{"formula": "Ru4Cu3Al3", "sg": "C2/m, #12", "xc": "DFT (r2SCAN)", "lattice constant a [Å]": 14.91, "lattice constant b [Å]": 2.974, "lattice constant c [Å]": 5.969, "density [g/cm³]": 8.674, "mean distance to the nearest neighbour [Å]": 2.511, "β of the conventional cell [°]": 102.1}
{"formula": "KScHf2O6", "sg": "Amm2, #38", "xc": "DFT (r2SCAN)", "lattice constant a [Å]": 8.136, "lattice constant b [Å]": 5.659, "lattice constant c [Å]": 5.918, "density [g/cm³]": 6.546, "mean distance to the nearest neighbour [Å]": 2.085}
{"formula": "CdTe", "xc": "DFT (r2SCAN)", "lattice constant a [Å]": 6.558, "density [g/cm³]": 5.652, "mean distance to the nearest neighbour [Å]": 2.840, "shortest distance from Cd to its first shell of neighbours [Å]": 2.840, "longest distance from Cd to its first shell of neighbours [Å]": 2.840, "measured": "a = 6.48 Å (zincblende, 300 K), density 5.86 g/cm³ (cubic)"}
{"formula": "Sr2TiNbO6", "sg": "P4/mmm, #123", "case": "(001)-plane biaxial strain: +0.5%", "xc": "DFT (PBEsol)", "lattice constant a [Å]": 3.983, "lattice constant c [Å]": 7.897, "density [g/cm³]": 5.461, "mean distance to the nearest neighbour [Å]": 2.128, "shortest distance from O to its first shell of neighbours [Å]": 1.961, "longest distance from O to its first shell of neighbours [Å]": 1.991}
{"formula": "Tl2NiSnTe4", "sg": "I-42m, #121", "xc": "DFT (PBEsol)", "lattice constant a [Å]": 8.349, "lattice constant c [Å]": 6.458, "density [g/cm³]": 8.090, "mean distance to the nearest neighbour [Å]": 2.735}
{"formula": "Bi2RuFeO6", "sg": "C2/m, #12", "case": "at p = 4.5 GPa", "xc": "DFT (r2SCAN)", "lattice constant a [Å]": 5.823, "lattice constant b [Å]": 5.393, "lattice constant c [Å]": 7.837, "density [g/cm³]": 9.056, "mean distance to the nearest neighbour [Å]": 2.017, "shortest distance from Fe to its first shell of neighbours [Å]": 1.955}
{"formula": "Tb3Fe3Zn", "sg": "Cmcm, #63", "xc": "DFT (PBE)", "lattice constant a [Å]": 4.257, "lattice constant b [Å]": 10.05, "lattice constant c [Å]": 12.70}
{"formula": "Ag", "sg": "Fm-3m", "xc": "DFT (PBEsol)", "lattice constant a [Å]": 4.051, "density [g/cm³]": 10.78, "mean distance to the nearest neighbour [Å]": 2.865, "shortest distance from Ag to its first shell of neighbours [Å]": 2.865, "longest distance from Ag to its first shell of neighbours [Å]": 2.865, "measured": "a = 4.087 Å (fcc, powder), density 10.5 g/cm³ (cubic close-packed)"}
{"formula": "Ba2ScGaO4F2", "sg": "I4/mmm, #139", "case": "(110)-plane biaxial strain: -0.5%", "xc": "DFT (LDA)", "lattice constant a [Å]": 5.633, "lattice constant c [Å]": 8.177, "density [g/cm³]": 6.288, "mean distance to the nearest neighbour [Å]": 2.143, "shortest distance from F to its first shell of neighbours [Å]": 2.042, "longest distance from F to its first shell of neighbours [Å]": 2.047}
{"formula": "InAlAsSb", "sg": "Pmm2, #25", "case": "at p = 2 GPa", "xc": "DFT (PBEsol)", "lattice constant a [Å]": 5.307, "lattice constant b [Å]": 5.379, "lattice constant c [Å]": 3.080, "density [g/cm³]": 6.394, "mean distance to the nearest neighbour [Å]": 2.753, "mean distance from the As site to its 4 nearest neighbours [Å]": 2.725}
{"formula": "GaAlPSb", "sg": "R3m, #160", "case": "(0001)-plane biaxial strain: +1%", "xc": "DFT (PBE)", "lattice constant a [Å]": 4.174, "lattice constant c [Å]": 20.29, "density [g/cm³]": 4.058, "mean distance to the nearest neighbour [Å]": 2.476, "shortest distance from Sb to its first shell of neighbours [Å]": 2.612, "longest distance from Sb to its first shell of neighbours [Å]": 2.692}
{"formula": "NaBe2BO3F2", "sg": "R32, #155", "case": "at p = 5 GPa", "xc": "DFT (r2SCAN)", "lattice constant a [Å]": 4.385, "lattice constant c [Å]": 13.92, "density [g/cm³]": 2.962, "mean distance to the nearest neighbour [Å]": 1.558, "mean distance from the Na site to its 6 nearest neighbours [Å]": 2.542}